1. Rh6Zn5B (space group Immm), (001) surface, 12.2 Å film: r2SCAN meta-GGA mean NN distance 2.425 Å, vertical distance between the film's topmost and bottommost nuclei 10.79 Å, shortest interatomic distance 2.227 Å
2. Pd2AuBi (space group Fm-3m), (110) surface, 9.3 Å film: r2SCAN meta-GGA mean NN distance 2.798 Å, vertical distance between the film's topmost and bottommost nuclei 7.543 Å, shortest interatomic distance 2.774 Å
3. epsilon-indium sulphide(10-10) surface, 3.8 Å film: HSE06 hybrid DFT mean NN distance 2.466 Å, vertical distance between the film's topmost and bottommost nuclei 2.745 Å, shortest interatomic distance 2.440 Å
4. Ca2BiSb(11-20) surface (space group R3m), 9.8 Å film: r2SCAN meta-GGA mean NN distance 3.083 Å, vertical distance between the film's topmost and bottommost nuclei 7.632 Å, shortest interatomic distance 2.994 Å
5. La2ScGe2(100) surface (space group P4/mbm), 11.2 Å film: r2SCAN meta-GGA mean NN distance 2.861 Å, vertical distance between the film's topmost and bottommost nuclei 10.20 Å, shortest interatomic distance 2.581 Å
6. BaZnSn2(001) surface (space group Cmcm), 4.7 Å film: r2SCAN meta-GGA mean NN distance 2.852 Å, vertical distance between the film's topmost and bottommost nuclei 2.767 Å, shortest interatomic distance 2.618 Å
7. Ti2SnN(11-20) surface (space group P63/mmc), 6.3 Å film: r2SCAN meta-GGA mean NN distance 2.219 Å, vertical distance between the film's topmost and bottommost nuclei 5.233 Å, shortest interatomic distance 1.959 Å
8. HfNb2CN2(110) surface (space group I4mm), 11.1 Å film: r2SCAN meta-GGA mean NN distance 2.164 Å, vertical distance between the film's topmost and bottommost nuclei 9.279 Å, shortest interatomic distance 2.103 Å
9. Rb2MoO2S2 (space group C2/c), (001) surface, 8.4 Å film: HSE06 hybrid DFT mean NN distance 2.208 Å, vertical distance between the film's topmost and bottommost nuclei 7.596 Å, shortest interatomic distance 1.726 Å
10. PdAuNiSn2(11-20) surface (space group P3m1), 6.5 Å film: r2SCAN meta-GGA mean NN distance 2.611 Å, vertical distance between the film's topmost and bottommost nuclei 4.766 Å, shortest interatomic distance 2.493 Å
11. InGa3Al2P6(100) surface (space group C2), 5.9 Å film: HSE06 hybrid DFT mean NN distance 2.356 Å, vertical distance between the film's topmost and bottommost nuclei 4.532 Å, shortest interatomic distance 2.329 Å
12. CdHgSSe (space group P3m1), (11-20) surface, 10.6 Å film: DFT (PBEsol) mean NN distance 2.522 Å, vertical distance between the film's topmost and bottommost nuclei 9.057 Å, shortest interatomic distance 2.435 Å
13. Mg4Ag3Sn (space group R-3m), (11-20) surface, 4.7 Å film: r2SCAN meta-GGA mean NN distance 2.837 Å, vertical distance between the film's topmost and bottommost nuclei 2.724 Å, shortest interatomic distance 2.764 Å
14. Sc2Pt2Ga (space group Immm), (100) surface, 4.2 Å film: r2SCAN meta-GGA mean NN distance 2.591 Å, vertical distance between the film's topmost and bottommost nuclei 2.819 Å, shortest interatomic distance 2.551 Å
15. C54 titanium digermanide(001) surface, 6.5 Å film: DFT (PBEsol) mean NN distance 2.639 Å, vertical distance between the film's topmost and bottommost nuclei 4.580 Å, shortest interatomic distance 2.577 Å
16. Nb4NiInC2(11-20) surface (space group P-6m2), 4.7 Å film: r2SCAN meta-GGA mean NN distance 2.262 Å, vertical distance between the film's topmost and bottommost nuclei 3.406 Å, shortest interatomic distance 2.085 Å